Calculated properties

compound	space group	system	theory	remark	N(E) within ~0.4 eV of EF [states/eV per atom]
rhombohedral Zr₃Y₅N₈	R3̄m	neutral V_N center (next to 3 Y and 3 Zr), supercell of 32 atoms	HSE06 hybrid DFT	-	0.203
trigonal SnIn₄Mg₇	P3̄m1	neutral Mg_In center (site 1 of 2), supercell of 48 atoms	HSE06 hybrid DFT	-	0.297
HfTaS2Te2	P3m1	-	r2SCAN+rVV10	-	0.426
tetragonal Sn₄Ni	P4/nbm	Al_Sn center, dopant: Al, 6.25%	HISS	doubtful: this method may have relaxed the cell to another structure than the given one	0.328
trigonal ZnPd₂Mg₆	P3̄m1	-	HISS	-	0.246
triclinic Pd₃Mg₉Sr	P1̄	-	mBEEF	-	0.427
tetragonal MoZr₂Mg	P4/mmm	neutral Mo_Mg center, supercell of 32 atoms	r2SCAN+SOC	-	0.936
hexagonal SnAlTi₄C₂	P6̄m2	-	HSE06 hybrid DFT	-	0.317
monoclinic Ni₃NbTi₄Ge₄	Pm	Cu_Ni center (3-fold site), on 1 of 6 sublattice sites	GGA-PBEsol	-	0.679
NbPd14Ag	P4/mmm	neutral Nb-on-Pd antisite (site 5 of 5), 32-atom cell	GGA-PBEsol	-	0.860
tetragonal AgPt₂S₄	I4₁/amd	-	rev-vdW-DF2	-	0.529
monoclinic Nb₅Ta₆	C2/m	neutral V_Ta center (site 3 of 3), supercell of 33 atoms	r2SCAN meta-GGA	-	1.265
Ga3N2As	P3m1	neutral N vacancy (site 3 of 4), 36-atom cell	HISS	-	0.109
tetragonal PtRh₃Y₄	P4/mmm	neutral V_Rh center (site 2 of 3), supercell of 32 atoms	r2SCAN meta-GGA	-	0.488
LaRh6Sn4	P-6m2	In substituting for Sn (6-fold site), 25% In	r2SCAN+rVV10	-	0.514
Ba2CuO3	Immm	P substituting for Cu, 20% P	HSE06 hybrid DFT	doubtful: the average over energy may be far from the value at the Fermi level itself, and can even change the other way	0.094